{"formula": "amorphous InGaZnO4", "case": "Zn atom (neighbours O at 1.92, 1.94, 2.01 and 2.04 Å; nearest metal Ga at 3.24 Å; 2.35 Å from the defect) at an O vacancy (charge +2; the missing O was bonded to 1 In, 1 Ga and 2 Zn; nearest metals Zn at 2.2 Å, Zn at 2.4 Å, In at 2.4 Å, Ga at 3.0 Å and In at 3.6 Å)", "xc": "HSE06 on r2SCAN geometries", "remark": "such values missed their lab check; a learned potential made the glass; includes a lasting rearrangement of the glass", "quadrupole coupling C_Q of ⁶⁷Zn [MHz]": 31.3, "field-gradient asymmetry η": 0.29}